DFT-PBEsol gives WMo3 (P-1) a volumetric mass density of 12.72 g/cm^3, a mean NN distance of 2.710 Å, a cell length a of 5.199 Å, a lattice constant b of 5.200 Å and a cell length c of 5.427 Å.

DFT-r2SCAN gives Zn6SSe2Te3 (P3m1) a volumetric mass density of 5.334 g/cm^3, a mean NN distance of 2.486 Å, a cell length a of 4.139 Å, a cell length c of 20.25 Å and an average Zn-site bond length (4 nearest neighbors) of 2.536 Å.

DFT-r2SCAN gives WC2 (P6222, #180) a volumetric mass density of 12.91 g/cm^3, a mean NN distance of 2.156 Å, a cell length a of 4.118 Å, a cell length c of 5.459 Å and an average C-site bond length (10 nearest neighbors) of 2.293 Å.

PBE+D3(BJ) gives SnSTe (P-3m1, #164) a volumetric mass density of 5.761 g/cm^3, a mean NN distance of 2.773 Å, a cell length a of 3.846 Å, a cell length c of 12.53 Å and an average Sn-site bond length (6 nearest neighbors) of 2.960 Å.

DFT-PBE gives Cu5Zn8 (I-43m) (+1% biaxial strain in the (001) plane) a volumetric mass density of 7.862 g/cm^3, a mean NN distance of 2.553 Å, a minimum first-shell coordination distance d_min of Cu of 2.543 Å, a distance from copper to the furthest atom in its first coordination sphere of 2.857 Å and an out-of-plane strain normal to (001) of -0.675 %.

DFT-PBEsol predicts that AlB2-type TiB2 has a volumetric mass density of 4.588 g/cm^3, a mean NN distance of 1.949 Å, a cell length a of 3.019 Å, a cell length c of 3.187 Å and an average Ti-site bond length (12 nearest neighbors) of 2.361 Å. In the lab, it shows a density of 4.5 g/cm³ (whisker) and a = 3.029, c = 3.229 Å (AlB2 type).

DFT-PBE gives Ru2PtNiSi4 (Pm, #6) a volumetric mass density of 8.627 g/cm^3, a mean NN distance of 2.391 Å, a cell length a of 5.535 Å, a lattice constant b of 3.119 Å, a cell length c of 6.336 Å and an interaxial angle β in the conventional cell of 90.23 degrees.

DFT-r2SCAN predicts that ZrGeO4 (P21, #4) has a volumetric mass density of 5.925 g/cm^3, a mean NN distance of 1.906 Å, a cell length a of 4.988 Å, a lattice constant b of 4.824 Å, a cell length c of 5.321 Å and an interaxial angle β in the conventional cell of 94.00 degrees.